Computed values

Q: What does r²SCAN on r²SCAN+rVV10 geometries give for an O atom (in ClMoO2; bonded to Mo, and to Ru of the surface; one of 2 alike) of reacted MoO2Cl2 (split into ClMoO2 (on O and Ru) and Cl (on Ru)) on O(2×2)/Ru(0001) surface with hcp-site O at 1/4 ML coverage (surface concentration Γ = 0.99 nm⁻²) (remark: other products may be lower)?
A: The ground-state q_Bader(O) is -0.90 e, the final-state Bader charge of O, including the core-hole charge is -0.65 e, the extra electrons in the adsorbate's Bader volumes with the core hole relative to the ground state (overestimate of charge transfer) is 0.81 and the initial-state ΔBE(O 1s) range across like atoms (max − min) is 0.31 eV.

Task: estimate the rev-vdW-DF2 result for the reaction CH3C(O)2CHC(CH3)O* → CH3C(CH)O* + CH3C(O)O* on Ir(211) (remark: not checked against measurements).
Answer: reaction energy relative to isolated adsorbed species, without coadsorbate interactions -1.66 eV

Task: estimate the transition-state theory on r²SCAN+rVV10 result for the reaction O-[C3H9Si]* + SiH(NMe2)3 → O-SiH(NMe2)2* + [C3H9Si]NMe2 (SiH(NMe2)3 = tris(dimethylamino)silane) at a full inhibitor layer of (dimethylamino)trimethylsilane (bound by SiMe3(NMe2) + H* → SiC3H9* + C2H7N; 2.8 per nm²), less one molecule per cell, on a-SiO2 slab with 4.1 surface OH per nm² (at a gas pressure of 10 Pa, in a 1.45 nm² simulation cell) (remark: not checked against measurements; one patch of a glass that a learned potential made; the slab has a lower form; with estimated vibrations).
Answer: log10 A (s⁻¹), reaction from the adsorbed state, 250 °C 11.3 and log10 k_fwd (k_fwd in s⁻¹, adsorbed reactant) at 250 °C -11.5

Q: What does r²SCAN ΔSCF on r²SCAN+rVV10 geometries give for a surface Mo atom (bonded to 10 Mo, and to Co of the adsorbate; 0.1 Å above the adsorbate-free surface's top heavy atom; one of 3 alike) beside the adsorbed product of the step Co(C5H5)(CO)* → Co(C5H5)* + CO* (earlier: CoCp(CO)2 dissociates at its bond to CO) on Mo(110) (clean surface) (surface concentration Γ = 0.89 nm⁻²) (remark: its lab check passed, but had no case like this; the product may have lower forms)?
A: The Fermi-referenced Mo 3d5/2 XPS binding energy calibrated to a single measured peak is 227.84 eV, the XPS chemical shift of Mo 3d5/2 from the substrate component is -0.06 eV, the Mo 3d5/2 core-level shift excluding final-state screening, relative to the same line of the substrate is -0.06 eV and the core-hole screening contribution to the Mo 3d5/2 BE shift relative to the substrate signal is 0.00 eV.

Q: What does r²SCAN on PBEsol geometries give for a random distribution of Cl on the C sublattice of cubic TaC (Fm-3m) (2.9 defects per 100 lattice sites, i.e. 6% of the C sublattice)?
A: The approx. Ta share of PDOS(EF) is 86 %, the approx. C share of PDOS(EF) is 13 % and the approx. Cl share of PDOS(EF) is 1 %.

Q: What does ωB97M-V//ωB97X-D3(BJ) give for the gas-phase dissociation MoCl2(CO)3⁺ → MoCl(CO)3⁺ + Cl (remark: not checked against measurements)?
A: The D(0 K) is 3.20 eV.

Q: What does HSE06 (partly with r²SCAN force constants) + T-matrix and Boltzmann transport give for a Si atom occupying an In lattice site in rhombohedral GaInZnO4 (R3m) (ordered cell, q = +1, no phonon-electron scattering, n_def = 1e20 cm⁻³, isotropic average) (remark: the same calculation in r2SCAN missed its lab check on dopants that give free carriers; the defect's scattering is probably a little low; the real, disordered material conducts heat much less well)?
A: The phonon thermal conductivity at 300 K with mean free paths limited to 20 nm by boundary scattering is 5.26 W/m·K, the phonon thermal conductivity at 300 K with mean free paths limited to 100 nm by boundary scattering is 9.25 W/m·K and the phonon thermal conductivity at 300 K with mean free paths limited to 1000 nm by boundary scattering is 15.7 W/m·K.

Q: What does DD-PBE0 on HSE06 geometries give for Si on Al's site next to interstitial H in alpha-Al2O3 (R-3c) (charge -1, spin 1/2, about C3 symmetry, nucleus: H with 1 Si at 1.41 Å and 1 Al at 1.77 Å, part of the defect, 1.41 Å from the atom with the most spin)?
A: The ¹H Fermi contact coupling is 11.2 MHz, the ¹H dipolar hyperfine coupling T (A∥ = a_iso + 2T) is 4.62 MHz and the site spin magnetisation (Voronoi-cell integration) is 0.005 electrons.

Task: estimate the a collision-limit estimate on ωB97M-V//PBE0-D3(BJ) result for the gas-phase reaction [GaH2Et]2 → 2 GaH2Et (remark: not checked against measurements).
Answer: log10 of the upper-bound first-order rate constant (s⁻¹) in the high-pressure limit at 200 °C 8.8, log10 of the upper-bound first-order rate constant (s⁻¹) in the high-pressure limit at 300 °C 10.7 and log10 of the upper-bound first-order rate constant (s⁻¹) in the high-pressure limit at 400 °C 12.1

Task: estimate the r²SCAN-D4//PBE0-D3(BJ) result for the gas-phase reaction InBr3(OH2) → InBr3 + H2O (remark: this method missed its lab check).
Answer: enthalpy of bond dissociation at 298 K 73.5 kJ mol⁻¹

Q: What does transition-state theory on r²SCAN+rVV10 give for the reaction [C2F3O2]* + MoCl5 → Cl* + [C2F3O2]MoCl4 at a full inhibitor layer of CF3COOH (bound by CF3COOH + NH2* → C2O2F3* + NH3; 3.4 per nm²), less one molecule per cell, on amorphous Si3N4 with 4.3 NH2 and 4.3 NH per nm² (1.16 nm² cell, gas at 10 Pa) (remark: not checked against measurements; its edge-sharing tetrahedra may be unusually reactive; one patch of a glass that a learned potential made; the slab has a lower form; with estimated vibrations)?
A: The log10 A (s⁻¹), reaction from the adsorbed state, 400 °C is 13.2 and the log10 k_fwd (k_fwd in s⁻¹, adsorbed reactant) at 400 °C is -6.2.

Task: estimate the rev-vdW-DF2//r²SCAN+rVV10 result for the reaction Ti* + 4 CH3OH(g) → Ti vacancy holding 4 H + Ti(OCH3)4(g) at a top Ti atom (originally bonded to 5 O) on TiO2 (rutile, P4₂/mnm, clean (110) surface) (1.15 nm² slab cell) (remark: r2SCAN+rVV10 missed its lab check on which materials etch; sensitive to the slab's thickness).
Answer: ΔE_rxn per atom removed (overall reaction) -0.92 eV

Task: estimate the GGA-PBEsol result for a 6-atom Cu cluster on monolayer 1T-HfS2 (lowest form found, unreacted with the surface) (remark: the same calculation in r2SCAN+rVV10 missed its lab check).
Answer: Eb/n relative to isolated adatoms (positive = attractive) -0.39 eV, energy cost of splitting off one atom as an isolated adatom -0.52 eV, energy per atom relative to the bulk metal 1.19 eV, cohesive energy per atom of the adsorbed cluster, including its bonding to the surface, vs. free atoms (positive = bound) 2.89 eV, fragmentation energy into adsorbed clusters of 4 and 2 atoms -0.02 eV and fragmentation energy into adsorbed clusters of 3 and 3 atoms 0.77 eV

Q: What does HSE06 hybrid DFT give for C hopping between interstitial positions in tetragonal GeO2 (path: the lowest for long-range travel, charge +2) (remark: not checked against measurements)?
A: The lowest principal component of the activation elastic dipole tensor, transition state minus the orientation average of the ground state (positive if the crystal expands) is -3.5 eV, the middle principal value of the elastic dipole difference between the transition state and the orientational average of the ground state, positive for expansion is -0.1 eV and the largest principal value of the saddle-point elastic dipole tensor relative to the orientationally averaged ground-state dipole tensor (positive for lattice expansion) is 12.8 eV.

Q: What does r²SCAN on r²SCAN+rVV10 geometries give for a Mo atom (in Cl4MoO; bonded to O and 4 Cl, and to O of the surface) of reacted MoOCl4 (split into Cl3MoO (on O) and Cl (on Hf)) on amorphous HfO2 with 6.7 OH per nm² (coverage 0.84 per nm²) (remark: one small patch, and a learned potential made the glass; other products may be lower; less sure, as electrons probably drifted into a level that the hole pulls down)?
A: The final-state Bader charge of Mo, including the core-hole charge is 2.13 e and the extra electrons in the adsorbate's Bader volumes with the core hole relative to the ground state (overestimate of charge transfer) is 0.45.

Q: What does PBE0-D3(BJ)//ωB97X-D3(BJ) give for the gas-phase dissociation InCl2(NMe2) → InCl2 + NMe2 (remark: not checked against measurements)?
A: The BDE at 0 K is 2.20 eV.

Task: estimate the RPBE result for cubic Nb (Im-3m) ((001)[100] shear loading, all other σij = 0).
Answer: true stress in shear at 1.4% strain 0.22 GPa, true stress in shear at 3.5% strain 0.52 GPa, true stress in shear at 7% strain 0.93 GPa, true stress in shear at 10.5% strain 2.38 GPa, true stress in shear at 14% strain 4.21 GPa and true stress in shear at 17.5% strain 6.14 GPa

Task: estimate the r²SCAN+rVV10 result for antipolar orthorhombic (Pbca) ZrO2 with Fe on 12.5% of the cation sites and compensating vacancies on 3.12% of the O sites (stress-free, one quasi-random Zr28Fe4O62 cell) (remark: not checked against measurements).
Answer: calculated Eg (counting any defect levels) 1.9 eV

Task: estimate the r2SCAN meta-GGA result for a Ga atom (bonded to 4 O; 3.56 Å from the defect) at interstitial H (charge +1; as a hydroxyl; nearest metals In at 2.7 Å, In at 2.7 Å, In at 2.7 Å, Ga at 3.0 Å and In at 3.3 Å) in amorphous In-Ga mixed oxide with a molar In-to-Ga ratio of 1:1 (remark: such values missed their lab check; a learned potential made the glass; the sign means little, as η is near 1).
Answer: nuclear quadrupole coupling constant C_Q of ⁷¹Ga -22.3 MHz and η (EFG) 0.99

Q: What does LAK on r²SCAN geometries give for an H atom (of a hydroxyl; nearest O at 0.974 and 2.09 Å; its O has Zn at 2.16 Å (which has 6 O), In at 2.19 Å (5 O), Zn at 2.28 Å (5 O)) at interstitial H (charge -1; as a hydroxyl; nearest metals Zn at 2.5 Å, Zn at 2.5 Å, Zn at 2.6 Å, In at 2.7 Å and In at 2.7 Å) in a-InGaZnO (In:Ga:Zn = 2:1:3) (remark: such values missed their lab check, which had only other elements; a learned potential made the glass; metals trap two of the electrons, and in HSE06 such forms are almost never as stable as charge +1; includes a lasting rearrangement of the glass)?
A: The ²H NMR quadrupolar coupling parameter C_Q is 0.269 MHz and the η (EFG) is 0.04.

Task: estimate the rev-vdW-DF2 result for Ir4Si5 (P21/m).
Answer: ΔEf -0.6 eV/atom

Q: What does rev-vdW-DF2 give for the Si-terminated ZrSi2(021) surface with one Si atom at 5.6 Å depth replaced by P (axes c < a < b)?
A: The height of the phosphorus atom over the uppermost atoms of the pristine surface is -5.57 Å, the Δr(P) relative to the lattice site is 0.08 Å, the d_min(P–Si) is 2.40 Å, the d_min(P–Zr) is 2.69 Å, the net charge on phosphorus (Bader partitioning) is -1.33 e and the maximum displacement of the host atoms is 0.16 Å.

Task: estimate the r²SCAN+rVV10 with PBEsol's Born charges and ε∞ result for perovskite BaSnO3 ((111) film at -2% biaxial strain, space group R-3m, pseudocubic axes a ≤ b ≤ c, single domain at 0 K and fixed strain) (remark: not checked against measurements).
Answer: mean static relative permittivity 16.9, static dielectric constant εs normal to the film plane 18.4, total (electronic + ionic) dielectric constant along a 16.9, static εr along b 16.9 and c-axis static κ 16.9

Task: estimate the r²SCAN+rVV10//PBE0-D3(BJ) result for the gas-phase reaction SiH3N(CH3)2 → SiHN(CH3)2 + H2 (remark: the same calculation in ωB97M-V missed its lab check on main-group barriers).
Answer: activation enthalpy of an individual reaction step at 298 K 237.1 kJ mol⁻¹